According to r²SCAN+rVV10, a Pd_Ir center (next to 8 Ir and 4 Ru) in RuIr3 (No. 123) (substituted fraction x = 1/24) has a density of states within about 0.4 eV of the Fermi level of 0.885 states/eV per atom. At the r²SCAN+D3(BJ)-ATM level, a Mg_i[0] center in Mg3Y3PdCuAl (No. 143) (27-atom simulation cell) shows a density of states within about 0.4 eV of the Fermi level of 0.615 states/eV per atom. At the mTASK level, a Li_i[0] center in Mn2VPO7 (No. 8) (33-atom simulation cell) shows a net spin moment of the cell of 31 μB and a largest spin moment on one atom of 4.674 μB. At the r2SCAN meta-GGA level, a neutral Si-on-Pd antisite in La2PdSi3 (Fmmm) (24-atom cell) shows a density of states within about 0.4 eV of the Fermi level of 0.369 states/eV per atom. At the HSE06 hybrid DFT level, the (10-10) surface plane of LiRhSe2 (No. 164) (d_slab = 9.8 Å) (remark: doubtful: it includes the strain energy of another functional's geometry) shows a surface energy of 0.8 J/m2. At the Hartree-Fock level, Al2Si2S5O (Cm) shows a volume of 18 Å³/atom. According to DFT (PBEsol), Rb2K2Zn2SiGe (No. 38) has a bulk modulus of 17 GPa. According to PBEsol+U, Ti2ZnN (P63/mmc) has a density of states within about 0.4 eV of the Fermi level of 0.579 states/eV per atom. According to HSE06 hybrid DFT, an ultrathin sheet of rhodium(III) bromide has an ionization potential of 7.2 eV. According to r2SCAN meta-GGA, the (0 1 0) surface plane of NbRh (No. 11) (d_slab = 11.4 Å) has a mean distance to the nearest neighbour of 2.613 Å, a distance between the film's outermost nuclei of 9.104 Å and a shortest distance between two atoms of 2.599 Å. At the HSE06 hybrid DFT level, the (1 0 0) surface plane of BiSO3F (No. 11) (d_slab = 9.1 Å) (remark: doubtful: it includes the strain energy of another functional's geometry) shows a surface energy of 0.1 J/m2. According to rSCAN, Sc2NbB6 (No. 191) has a density of states within about 0.4 eV of the Fermi level of 0.170 states/eV per atom.